Simulation summary

We ran r²SCAN on rhombohedral FrKF$_{2}$ (space group R$\bar{3}$m) ((0001)-plane biaxial strain: -3.6%, cell clamped out of plane) and found that its ε(0) is 6.7. We ran PBEsol on trigonal Cs$_{3}$F$_{2}$Br (space group P$\bar{3}$m1) ((10$\bar{1}$0)-plane biaxial strain: -4.5%, cell clamped out of plane) and found that its ε(0) is 7.2. When monoclinic Rb$_{2}$MgThSe$_{4}$ (space group P2/m) is calculated with PBEsol, the ε(0) is 13.1. We ran PBEsol on rhombohedral Rb$_{3}$Sc$_{2}$AlSb$_{3}$H$_{3}$ (space group R3) and found that its ε(0) is 10.6. When monoclinic SrAl$_{4}$O$_{7}$ (space group C2/c) (biaxially strained by +1% in the (001) plane) is calculated with PBEsol, the ε(0) is 8.9. We ran PBEsol on Cd2Ta2O7 (space group Fd-3m) and found that its ε(0) is 164.0. We ran r²SCAN+D3(BJ) on Na2LiWO3F3 (space group R3) and found that its ε(0) is 6.9. We ran r²SCAN on orthorhombic Zn$_{2}$Cd$_{3}$SSe$_{4}$ (space group Imm2) and found that its ε(0) is 9.8.